yttrium iridium oxide Y4IrO3 in Cmmm, No. 65 by optB88-vdW => mean density of states in a window of roughly ±0.2 eV centred on EF 0.586 states/eV per atom
intermetallic Zr5Zn4Al in P4/mmm, No. 123 by LDA+SOC => mean density of states in a window of roughly ±0.2 eV centred on EF 0.612 states/eV per atom
intermetallic Mn2Fe3Al4 in P-3m1, No. 164, at 4 GPa by DFT (LDA) => mean density of states in a window of roughly ±0.2 eV centred on EF 0.929 states/eV per atom, near-EF spin polarization -18.69 %, maximum local spin moment 1.397 μ_B
Y2Nb3FeGe4 in C222, on the lattice of Y2TaNb3Ge4 by DFT-PBEsol => mean density of states in a window of roughly ±0.2 eV centred on EF 0.541 states/eV per atom, near-EF spin polarization 26.14 %, maximum local spin moment 2.262 μ_B
scandium copper oxide ScCuO3 in R-3c, No. 167 by PBEsol+U => mean density of states in a window of roughly ±0.2 eV centred on EF 0.264 states/eV per atom
tungsten(IV) telluride in Cmce, No. 64, in the MnTe2 lattice by r2SCAN+rVV10 => mean density of states in a window of roughly ±0.2 eV centred on EF 0.404 states/eV per atom
intermetallic RuNi3Cu4 in Cmm2, No. 35, shear strain of +3.38% between the [010] and [100] directions by OFR2 => mean density of states in a window of roughly ±0.2 eV centred on EF 1.098 states/eV per atom, near-EF spin polarization -33.30 %, maximum local spin moment 0.382 μ_B
Sr2Pt4SnGeSi2 in P-4m2, No. 115 by TPSS => mean density of states in a window of roughly ±0.2 eV centred on EF 0.434 states/eV per atom
diplatinum silicide in P-62m, No. 189, shear strain of +4.5% between the [1-100] and [11-20] directions by DFT-PBEsol => mean density of states in a window of roughly ±0.2 eV centred on EF 0.200 states/eV per atom, strain energy 2.255 meV atom⁻¹, τ 1.120 GPa
intermetallic LuPt2Al2 in P4/nmm, No. 129 by DFT-r2SCAN (remark: doubtful) => mean density of states in a window of roughly ±0.2 eV centred on EF 0.433 states/eV per atom
intermetallic MgY2Ag in P4mm, No. 99 by OFR2 => mean density of states in a window of roughly ±0.2 eV centred on EF 1.322 states/eV per atom, avg. Fermi velocity vF 2.431 10⁵ m/s, total energy with respect to the P4/mmm structure 97.44 meV atom⁻¹
lanthanum palladium aluminum silicide La2Pd4Al3Si in P-4m2, No. 115, in the La2Pd4Ga3Si lattice by DFT-PBEsol (remark: doubtful) => mean density of states in a window of roughly ±0.2 eV centred on EF 0.643 states/eV per atom
Zr2CoNiSi2 in C2/m by HSE12s => mean density of states in a window of roughly ±0.2 eV centred on EF 0.364 states/eV per atom
intermetallic TaMo2W3Al2 in C2, No. 5 by DFT-r2SCAN => mean density of states in a window of roughly ±0.2 eV centred on EF 0.297 states/eV per atom
intermetallic Mo2WRu4Co in C2/m, No. 12 by DFT-r2SCAN => mean density of states in a window of roughly ±0.2 eV centred on EF 0.828 states/eV per atom
barium strontium indium antimonide BaSrIn2Sb2 in P-3m1, No. 164, in the BaSrAg2Sb2 lattice by DFT-PBEsol => mean density of states in a window of roughly ±0.2 eV centred on EF 0.295 states/eV per atom